DFT results

Mg substituting for Al at the (211) twin boundary in θ-CuAl2, substituting for Al 1.3 Å from the boundary plane, one solute atom per 0.74 nm² / r2SCAN (remark: not checked against measurements) / segregation energy E_seg (zero: solute substituting in bulk CuAl2, negative: bound): -0.11 eV